monoclinic Mg$_{2}$Pd$_{3}$ (space group C2/m)
functional: DFT-r2SCAN
real part of the dielectric function at 633 nm: -9.7
ε$_{2}$ at 633 nm: 18

trigonal Np$_{2}$N (space group P-3m1)
functional: DFT-r2SCAN
real part of the dielectric function at 633 nm: 8.5
ε$_{2}$ at 633 nm: 22

tetragonal MgTi$_{2}$Ni$_{3}$ (space group P4/mmm)
functional: DFT-r2SCAN
real part of the dielectric function at 633 nm: 4.7
ε$_{2}$ at 633 nm: 12

tetragonal SrCa$_{5}$Mg$_{4}$ (space group P4/mmm)
functional: DFT-r2SCAN
real part of the dielectric function at 633 nm: -6.8
ε$_{2}$ at 633 nm: 7.6

BaAgGa (space group C2/m)
functional: DFT-r2SCAN
real part of the dielectric function at 633 nm: -1.8
ε$_{2}$ at 633 nm: 14

Y4ScAl2 (space group R-3m)
functional: DFT-r2SCAN
real part of the dielectric function at 633 nm: -2.3
ε$_{2}$ at 633 nm: 15

NbMn2Ni9 (space group P4/mmm)
functional: DFT-r2SCAN
real part of the dielectric function at 633 nm: 3.6
ε$_{2}$ at 633 nm: 32

rhombohedral Mg$_{2}$Pd$_{4}$InSb (space group R-3m)
functional: DFT-r2SCAN
real part of the dielectric function at 633 nm: -5.1
ε$_{2}$ at 633 nm: 4.6